Simulation summary

potassium niobium sulfide (K3NbS4) (Pnma) by r2SCAN+rVV10 shifted to the HSE06 gap -> refractive index at long wavelengths 2.09, electronic permittivity 4.35, refractive index at 589 nm 2.21, birefringence at long wavelengths 0.034, birefringence at 589 nm 0.043, Abbe number 11
NaBi(CO3)2 (C2/c) by r2SCAN shifted to the HSE06 gap + spin-orbit coupling -> refractive index at long wavelengths 1.86, electronic permittivity 3.46, refractive index at 589 nm 1.91, birefringence at long wavelengths 0.244, birefringence at 589 nm 0.266, Abbe number 25
BaPbGeO4 (P212121) by r2SCAN shifted to the HSE06 gap -> refractive index at long wavelengths 1.95, electronic permittivity 3.80, refractive index at 589 nm 2.00, birefringence at long wavelengths 0.013, birefringence at 589 nm 0.016, Abbe number 27
rubidium vanadium fluoride (Rb2VF5) (P4/mmm) by r2SCAN+U shifted to the HSE06 gap -> refractive index at long wavelengths 1.43, electronic permittivity 2.04, refractive index at 589 nm 1.44, birefringence at long wavelengths 0.030, birefringence at 589 nm 0.032, Abbe number 78
barium hafnium vanadium oxide (BaHfV2O8) (P-3m1) by r2SCAN shifted to the HSE06 gap -> refractive index at long wavelengths 1.92, electronic permittivity 3.68, refractive index at 589 nm 1.97, birefringence at long wavelengths 0.065, birefringence at 589 nm 0.065, Abbe number 26
Bi2InO4F (C2/m) by r2SCAN shifted to the HSE06 gap -> refractive index at long wavelengths 2.27, electronic permittivity 5.15, refractive index at 589 nm 2.35, birefringence at long wavelengths 0.072, birefringence at 589 nm 0.075, Abbe number 21
BaGeO3 (P-1) by r2SCAN shifted to the HSE06 gap -> refractive index at long wavelengths 1.70, electronic permittivity 2.91, refractive index at 589 nm 1.73, birefringence at long wavelengths 0.027, birefringence at 589 nm 0.028, Abbe number 47; vs experiment: BaGeO3 (hexagonal): refractive index = 1.726 (at 589 nm, greatest principal value)
sodium silver fluoride (Na3Ag5F8) (R-3m) by r2SCAN shifted to the HSE06 gap -> refractive index at long wavelengths 1.69, electronic permittivity 2.85, refractive index at 589 nm 1.73, birefringence at long wavelengths 0.009, birefringence at 589 nm 0.010, onset of direct absorption at 1 per μm 3.45 eV
LiNb3O8 (Cm) by r2SCAN shifted to the HSE06 gap -> refractive index at long wavelengths 2.09, electronic permittivity 4.38, refractive index at 589 nm 2.16, birefringence at long wavelengths 0.183, birefringence at 589 nm 0.207, Abbe number 24
barium bismuth phosphide (Ba6Bi3P) (P21/c) by r2SCAN shifted to the HSE06 gap + spin-orbit coupling -> refractive index at long wavelengths 3.07, electronic permittivity 9.42, refractive index at 589 nm 3.27, birefringence at long wavelengths 0.110, birefringence at 589 nm 0.199, onset of direct absorption at 1 per μm 0.93 eV
CsRbMoSeS2 (C2/m) by r2SCAN+rVV10 shifted to the HSE06 gap -> refractive index at long wavelengths 2.29, electronic permittivity 5.25, refractive index at 589 nm 2.60, birefringence at long wavelengths 0.321, birefringence at 589 nm 1.325, onset of direct absorption at 1 per μm 1.32 eV
C16H14BrNO2S2 (P-1) by r2SCAN+rVV10 shifted to the HSE06 gap -> refractive index at long wavelengths 1.85, electronic permittivity 3.41, refractive index at 589 nm 1.93, birefringence at long wavelengths 0.217, birefringence at 589 nm 0.290, Abbe number 10
Rb3In(OH)6 (R-3c) by r2SCAN shifted to the HSE06 gap -> refractive index at long wavelengths 1.57, electronic permittivity 2.46, refractive index at 589 nm 1.59, birefringence at long wavelengths 0.014, birefringence at 589 nm 0.011, Abbe number 50
RbNbSi3O9 (P-6c2) by r2SCAN shifted to the HSE06 gap -> refractive index at long wavelengths 1.69, electronic permittivity 2.87, refractive index at 589 nm 1.72, birefringence at long wavelengths 0.039, birefringence at 589 nm 0.046, Abbe number 37
strontium vanadium bromide (Sr3VBr8) (C222) by r2SCAN+U+rVV10 shifted to the HSE06 gap -> refractive index at long wavelengths 1.71, electronic permittivity 2.91, refractive index at 589 nm 1.73, birefringence at long wavelengths 0.018, birefringence at 589 nm 0.020, Abbe number 37
EuBO3 (P-1) by r2SCAN shifted to the HSE06 gap -> refractive index at long wavelengths 1.95, electronic permittivity 3.81, refractive index at 589 nm 2.08, birefringence at long wavelengths 0.212, birefringence at 589 nm 0.313, Abbe number 5.9
henmilite Ca2Cu[B(OH)4]2(OH)4 (P-1) by r2SCAN shifted to the HSE06 gap -> refractive index at long wavelengths 1.57, electronic permittivity 2.47, refractive index at 589 nm 1.58, birefringence at long wavelengths 0.039, birefringence at 589 nm 0.043, Abbe number 73; vs experiment: Ca2Cu(B(OH)4)2(OH)4 (henmilite, P-1): refractive index = 1.585 (at 589 nm, least principal value)
BaNiP2O7 (P-1) by r2SCAN+U shifted to the HSE06 gap -> refractive index at long wavelengths 1.68, electronic permittivity 2.84, refractive index at 589 nm 1.70, birefringence at long wavelengths 0.028, birefringence at 589 nm 0.029, Abbe number 65
cesium potassium molybdenum fluoride (Cs2KMo3F12) (R-3m) by r2SCAN+U shifted to the HSE06 gap -> refractive index at long wavelengths 1.55, electronic permittivity 2.40, refractive index at 589 nm 1.56, birefringence at long wavelengths 0.035, birefringence at 589 nm 0.036, Abbe number 50
SrCo2(PO4)2 (P-1) by r2SCAN+U shifted to the HSE06 gap -> refractive index at long wavelengths 1.64, electronic permittivity 2.70, refractive index at 589 nm 1.66, birefringence at long wavelengths 0.031, birefringence at 589 nm 0.033, Abbe number 56
Sn(AsO4)(OH) (P-1) by r2SCAN shifted to the HSE06 gap -> refractive index at long wavelengths 1.72, electronic permittivity 2.97, refractive index at 589 nm 1.75, birefringence at long wavelengths 0.031, birefringence at 589 nm 0.032, Abbe number 46
MgRh2O4 (Pnma) by r2SCAN shifted to the HSE06 gap -> refractive index at long wavelengths 2.60, electronic permittivity 6.77, refractive index at 589 nm 2.77, birefringence at long wavelengths 0.040, birefringence at 589 nm 0.072, Abbe number 12
RbMoO(PO4)Cl (P4/nmm) by r2SCAN+U shifted to the HSE06 gap -> refractive index at long wavelengths 1.77, electronic permittivity 3.12, refractive index at 589 nm 1.81, birefringence at long wavelengths 0.143, birefringence at 589 nm 0.155, Abbe number 24
CuGeTeO6 (C2/c) by r2SCAN shifted to the HSE06 gap -> refractive index at long wavelengths 1.95, electronic permittivity 3.82, refractive index at 589 nm 2.00, birefringence at long wavelengths 0.027, birefringence at 589 nm 0.018, Abbe number 25